PBEsol predicts that InSc2Te2Y (P4mm, no. 99) (-0.8% (001) biaxial strain) has a density of states within about 0.2 eV of the Fermi energy of 1.038 states/eV per atom, a ΔE vs. the undeformed cell of 1.015 meV per atom and a mean in-plane stress (negative in compression) of -0.617 GPa.

HSE06 predicts that AlAsInSb (Pmm2, no. 25) (+1.2% uniaxial deformation along [010]) has a theoretical energy gap of 0.69 eV.

PBEsol predicts that Cu3Hf3InMg3Zn2 (Imm2, no. 44) has a bulk modulus B of 101 GPa.

BLYP gives AlCuTa (P4/nmm, no. 129) (remark: doubtful: it includes the strain energy of another functional's geometry) an E_form of -0.07 eV atom⁻¹.

r2SCAN+SOC gives CoIrMoW (Pmmm, no. 47) (+2.4% (001) biaxial strain) a density of states within about 0.2 eV of the Fermi energy of 0.519 states/eV per atom, an average Fermi velocity of 5.830 10⁵ m/s, a ΔE vs. the undeformed cell of 25.81 meV per atom and a mean in-plane stress (negative in compression) of 12.09 GPa.

r2SCAN gives CsRbK2Au2Sb2 (Pm) (-1% biaxial strain in the (001) plane) (remark: without LO-TO splitting) a highest optical phonon frequency at Γ of 176 cm⁻¹.

PBEsol gives BCSc (P63/mmc, no. 194) a density of states within about 0.2 eV of the Fermi energy of 0.122 states/eV per atom, an isotropically averaged Drude plasma energy of 4.692 eV, an unscreened plasma energy in the basal plane of 4.714 eV, a c-axis unscreened plasma energy of 4.649 eV, a (ρλ)_avg over directions of 17.86 10⁻¹⁶ Ω m² and a resistivity–mean free path product in the basal plane of 18.32 10⁻¹⁶ Ω m².

PBEsol predicts that CaGe2PtZn (I-4m2, no. 119) has a density of states within about 0.2 eV of the Fermi energy of 0.335 states/eV per atom, an isotropically averaged Drude plasma energy of 4.932 eV, an unscreened plasma energy in the basal plane of 4.869 eV, a c-axis unscreened plasma energy of 5.055 eV, a (ρλ)_avg over directions of 15.18 10⁻¹⁶ Ω m² and a resistivity–mean free path product in the basal plane of 15.94 10⁻¹⁶ Ω m².